{"formula": "AlZnSbTe", "sg": "R3m", "xc": "DFT-r2SCAN", "density [g/cm³]": 4.88, "energy above competing phases [meV/atom]": 9, "cohesive energy [eV/atom]": 2.88}
{"formula": "CaNaSb", "sg": "P4/nmm", "xc": "DFT-r2SCAN", "net magnetic moment [μB per atom]": 0.00}
{"formula": "Ba5Nd6O23B6", "sg": "R3m", "xc": "DFT-r2SCAN", "volume [Å³ per atom]": 14.7}
{"formula": "GaNaS2", "sg": "I4/mcm", "xc": "DFT-r2SCAN", "remark": "without LO-TO splitting", "highest zone-center phonon frequency [cm⁻¹]": 397}